Computed values

According to DFT-PBEsol, interstitial Zn (Zn_i) diffusion in zinc-blende SiGe (an ordered alloy, path: the lowest for long-range travel, charge 0) (remark: not checked against measurements) has a lowest principal value of the saddle's elastic dipole less the ground state's orientation average (positive if it expands the crystal) of -8.2 eV, a middle principal value of the saddle's elastic dipole less the ground state's orientation average (positive if it expands the crystal) of 5.6 eV and a highest principal value of the saddle's elastic dipole less the ground state's orientation average (positive if it expands the crystal) of 5.6 eV. At the DFT-PBEsol level, interstitial In (In_i) diffusion in monoclinic HfO2 (space group P2_1/c, #14) (path: the lowest for long-range travel within one plane, charge +1) (remark: a rival form or path lies close; not checked against measurements) shows a lowest principal value of the saddle's elastic dipole less the ground state's orientation average (positive if it expands the crystal) of -1.6 eV, a middle principal value of the saddle's elastic dipole less the ground state's orientation average (positive if it expands the crystal) of 10.0 eV and a highest principal value of the saddle's elastic dipole less the ground state's orientation average (positive if it expands the crystal) of 12.0 eV.